With DFT-r2SCAN, we obtain for an O atom (bonded to 4 In; 3.44 Å from the defect) at an O vacancy holding two H (charge 0; as two H on metals; the missing O was bonded to 3 In and 1 Ga; nearest metals In at 2.2 Å, In at 2.2 Å, In at 2.2 Å, Ga at 2.3 Å and In at 3.1 Å) in amorphous In-Ga-Zn-O (In:Ga:Zn = 4:1:1) (remark: not checked against measurements; a learned potential made the glass; with the core hole its sign may differ) an initial-state O 1s binding-energy shift (relative to its element's mean in the defect-free film) of -0.32 eV and an initial-state O 1s binding-energy shift (relative to the same atom without the defect) of -0.05 eV. Calculations on Si in place of one Ni atom 4.0 Å below the ferromagnetic Ni(111) surface with rev-vdW-DF2 yield a height of Si above the clean surface's top atoms of -4.00 Å, a displacement of Si from the lattice site of 0.01 Å, a distance from Si to the nearest Ni of 2.46 Å, a Bader charge of Si of 0.47 e, a change in the slab's magnetic moment of -2.6 μB and a largest displacement of a host atom of 0.02 Å. Calculations on Mn_Ga in zinc-blende gallium arsenide (space group #216) (net spin 4 μB at charge 0 and 5 μB at charge -1) with DFT-r2SCAN (remark: depends on the cell's size; such values missed their lab check) yield a relaxation energy (charge 0, from the geometry of charge -1) of 0.04 eV, a Huang Rhys factor (charge 0, from the geometry of charge -1) of 2.4, an effective phonon energy (charge 0, along the 0/-1 configuration coordinate) of 14 meV, a relaxation energy (charge -1, from the geometry of charge 0) of 0.05 eV, a Huang Rhys factor (charge -1, from the geometry of charge 0) of 2.6 and an effective phonon energy (charge -1, along the 0/-1 configuration coordinate) of 15 meV. With r2SCAN + SOC, we obtain for Y₂Al₃Si₂ (space group #12) (r2SCAN structure, axes b < c < a) a product ρλ of resistivity and mean free path (constant mean free path, from the conductivity's mean over directions) of 19.6 ×10⁻¹⁶ Ω m². With rev-vdW-DF2, we obtain for Ir adatoms on an Ir(211) slab (1.09 nm² cell) (remark: not checked against measurements; lies above a mixture of thinner and denser layers in rev-vdW-DF2) a mean formation energy per adsorbate (3.7 per nm², against Ir(s)) of 0.16 eV, a mean formation energy per adsorbate (9.1 per nm², against Ir(s)) of 0.09 eV, a mean formation energy per adsorbate (12.8 per nm², against Ir(s)) of 0.08 eV and a mean formation energy per adsorbate (14.6 per nm², against Ir(s)) of 0.06 eV. With HSE06 + Boltzmann transport with a constant relaxation time, we obtain for Mg₂Cu (space group #70) (r2SCAN structure, axes a < b < c) (remark: the same calculation in r2SCAN missed its lab check on Hall coefficients for a constant mean free path) an ordinary weak-field Hall coefficient at 295 K (negative if electron-like) (field along a) of 0.053 ×10⁻¹⁰ m³/C, an ordinary weak-field Hall coefficient at 295 K (negative if electron-like) (field along b) of -0.489 ×10⁻¹⁰ m³/C, an ordinary weak-field Hall coefficient at 295 K (negative if electron-like) (field along c) of -2.31 ×10⁻¹⁰ m³/C and an ordinary weak-field Hall coefficient at 295 K (negative if electron-like) (averaged over directions) of -0.914 ×10⁻¹⁰ m³/C. With r2SCAN+rVV10, we obtain for cation-codoped polar orthorhombic ZrO₂ containing Y (6.25% of cation sites) and Ta (6.25% of cation sites) ((001) film at +2% biaxial strain, one quasi-random Zr28Y2Ta2O64 cell, uniform polarization reversal through the tetragonal structure) (remark: not checked against measurements; the saddle didn't fully converge; the path passes a structure below both polar states; the band's highest image may be no saddle; the tetragonal structure is no minimum here, so the path may pass by others) a switching barrier of 27.2 meV per formula unit. With ωB97M-V//ωB97X-D3(BJ), we obtain for the gas-phase dissociation RhCp(C2Me2)(CO)⁺ → Rh(C2Me2)(CO)⁺ + Cp (C2Me2: 2-butyne) (remark: not checked against measurements) a dissociation energy at 0 K of 3.47 eV. With HSE06 on r2SCAN geometries, we obtain for an O atom (bonded to 2 Ga and 1 Zn at 1.86 to 2.00 Å) in amorphous InGaZnO4 (cooled at 3 K/ps) (defect-free, quenched sample 8) (remark: such values missed their lab check; a learned potential made the glass) a quadrupole coupling C_Q of ¹⁷O of 5.45 MHz. Calculations on the formation of the ZrF₃(NH₃)⁺/F⁻ ion pair in electron collisions with free ZrF₄(NH₃) molecules with ωB97M-V//ωB97X-D3(BJ) (remark: not checked against measurements) yield a thermochemical threshold energy at 0 K of 9.41 eV. With r2SCAN+rVV10, we obtain for an anatase TiO₂ supercell of 12 formula units with 2 Ti replaced by Ga and 1 O vacancy (lowest arrangement found, stress-free, space group C2/m) (remark: not checked against measurements) a calculated band gap of 3.04 eV. With r2SCAN-D4//ωB97X-D3(BJ), we obtain for the gas-phase dissociative electron attachment e⁻ + SiI(OMe) → SiI + OCH3⁻ (remark: not checked against measurements) a thermochemical threshold energy at 0 K of 3.02 eV. With r2SCAN + Boltzmann transport with a constant mean free path, we obtain for pašavaite (Pd₃Pb₂Te₂) (r2SCAN structure, axes a < c < b) (remark: not checked against measurements) a transverse orbital magnetoresistance Δρ/ρ (averaged over three axes, with field times mean free path at 100 T nm) of 2.1 %, a transverse orbital magnetoresistance Δρ/ρ (averaged over three axes, with field times mean free path at 1000 T nm) of 59 %, a longitudinal orbital magnetoresistance Δρ/ρ (averaged over three axes, with field times mean free path at 100 T nm) of 1.0 % and a longitudinal orbital magnetoresistance Δρ/ρ (averaged over three axes, with field times mean free path at 1000 T nm) of 16 %. With transition-state theory on RPBE//r2SCAN+rVV10, we obtain for the etch step (*Si)SiH2(OH) + H2O(g) → *SiH + SiH2(OH)2(g) (H2O breaking the last Si-Si back bond) on Si(111) with a single hydrogen atom chemisorbed on each first-layer silicon atom (1.15 nm² cell) (remark: r2SCAN+rVV10 missed its lab check on barriers) a log10 of the rate of crossing the barrier in s⁻¹ (from the gas at 1 Torr, per free site, 25 °C) of -20.7, a log10 of the rate of crossing the barrier in s⁻¹ (from the gas at 1 Torr, per free site, 250 °C) of -10.8 and a log10 of the rate of crossing the barrier in s⁻¹ (from the gas at 1 Torr, per free site, 600 °C) of -5.5. With r2SCAN with HSE06 band edges + a hydrogenic model with r2SCAN's band mass, we obtain for Agᵢ in bixbyite indium oxide (in the growth that favours it most, with chemical potentials relative to the elements of 0 eV for Ag) (remark: a lower state may be missing; not checked against measurements) a formation energy with Fermi level at valence band top (charge 0) of 3.47 eV. With r2SCAN-D4//ωB97X-D3(BJ), we obtain for the gas-phase electron-impact dissociative ionization MgF(NH₂) + e⁻ → NH₂⁺ + MgF + 2e⁻ (remark: not checked against measurements) a thermochemical threshold energy at 0 K of 14.37 eV. With RPBE-D3//r2SCAN+rVV10, we obtain for 2,2,6,6-tetramethyl-3,5-heptanedione (enol) adsorbed on Si0.5Ge0.5(100)-(2×1), with one H on each dimer atom (coverage 0.41 per nm², intact) (remark: not checked against measurements; one random arrangement of the alloy; at best metastable, as a reacted form is lower in r2SCAN+rVV10) an adsorption energy (negative if bound) of -0.48 eV. Calculations on a slab model of the orthorhombic Pca21 HfO₂ (001) surface (free-standing, 6 cation layers) (polar axis c, 1×2 cell, with 2 × (OH⁻ added on the positive face and H⁺ added on the negative face), doped with 2 Sc for Hf and 1 O vacancy per 52 Å² cell, dopants in the outermost cation layer at the polarization's negative face) with r2SCAN+rVV10 (remark: not checked against measurements; sensitive to the arrangement of H; the k-mesh can miss a band edge) yield an ionisation energy (polarization's positive face) of 6.71 eV, an ionisation energy (polarization's negative face) of 5.60 eV, an electron affinity (polarization's positive face) of 2.87 eV, an electron affinity (polarization's negative face) of 1.76 eV and a calculated band gap (counting any surface states) of 3.84 eV. With r2SCAN+rVV10, we obtain for a surface Ti atom (bonded to 6 Si, and to O and C of the adsorbate; 0.1 Å above the adsorbate-free surface's top heavy atom) beside intact adsorbed CO on bare TiSi₂ (001) substrate (C54 phase) (coverage 0.64 per nm²) (remark: the thin slab distorts; the surface is metastable, as it has a lower form) a shortest bond length Ti-Si of 2.62 Å, a longest bond length Ti-Si of 2.86 Å, a bond length Ti-O (to the adsorbate) of 1.96 Å and a bond length Ti-C (to the adsorbate) of 2.19 Å. Calculations on Sc/Nb co-doped tetragonal HfO₂ (P42/nmc) with 6.25% Sc and 6.25% Nb on the cation sites (stress-free, one quasi-random Hf28Sc2Nb2O64 cell) with DFT-r2SCAN (remark: not checked against measurements; the tetragonal cell is distorted, and is tetragonal only on average; the cell is held, and may deform if free) yield a mean optical permittivity of 4.79. With optB88-vdW//r2SCAN+rVV10, we obtain for the reaction O-H* + RuCpEt(CO)2 → O-Ru(C5H5)(CO)2* + C2H6 (RuCpEt(CO)2 = dicarbonyl(cyclopentadienyl)(ethyl)ruthenium) on SiOCH, modeled as methylated amorphous SiO₂ with 2.8 Si-CH₃ and 1.4 OH per nm² (1.45 nm² cell) (remark: r2SCAN+rVV10 missed its lab check on barriers; a lower path may exist; one patch of a glass that a learned potential made; the slab may have a lower form) an activation barrier (from the adsorbed state) of 1.56 eV and a transition-state energy (relative to the separated reactants) of 0.57 eV. Calculations on the gas-phase reaction MoCl5 + NH3 → MoCl4(NH2) + HCl with CCSD(T)//PBE0-D3(BJ) (remark: not checked against measurements; the barrier from the reactants' complex may be much higher) yield an activation enthalpy at 298 K (one step, from separated reactants) of 19.7 kJ/mol. With DFT-PBEsol, we obtain for YPd2Si2 (space group I4/mmm) (remark: not checked against measurements) a product ρλ of resistivity and mean free path (constant mean free path, along a) of 14.3 ×10⁻¹⁶ Ω m², a product ρλ of resistivity and mean free path (constant mean free path, along c) of 7.44 ×10⁻¹⁶ Ω m² and a product ρλ of resistivity and mean free path (constant mean free path, averaged over directions) of 11.0 ×10⁻¹⁶ Ω m². With rev-vdW-DF2, we obtain for the reaction Mo((CH3)3CN)* + O* → Mo(CH3C(CH2)(CH3)N)* + OH* on Mo(110) (remark: this method missed its lab check; a bond is so stretched that an adsorbate may be little more than its pieces; a ligand is bound by another atom than usual; the barrier may be far too high, as the path may not begin at the reactant's lowest pose) an activation barrier from the separately adsorbed reactants of 1.86 eV.